Pt_2 on clean Ge(100)-p(2×2) with buckled dimers (lowest-energy configuration found, surface reaction allowed) was studied in r²SCAN+rVV10 (remark: this method missed its lab check; may include a change of the surface itself; it reacts with the surface, and a lower structure may well be missing), where its formation energy per atom relative to the bulk metal equals 0.26 eV and its average energy per atom needed to remove all atoms of the cluster from the surface to vacuum as free atoms equals 5.85 eV.

Within HSE06-D3(BJ)//r²SCAN+rVV10, the etch step (*Si)2(*SiH)SiH + HF(g) + H2O(g) → (*Si)2(*SiH)SiF + H2(g) + H2O(g) (HF replacing H, with H2O as the proton's relay) on Si(100)-(2×1) slab fully H-capped at the dimers, one H per dimer atom (1.18 nm² surface cell) (remark: not checked against measurements) is found to have an initial-state coadsorption energy E_coads for both molecules (negative values indicate binding) of -0.66 eV, a reaction energy at infinite separation of both reactants and products of -0.85 eV, an energy of reaction from the isolated reactants to the adsorbed products, without desorption of -1.23 eV and an energy to desorb both gaseous products of 0.38 eV.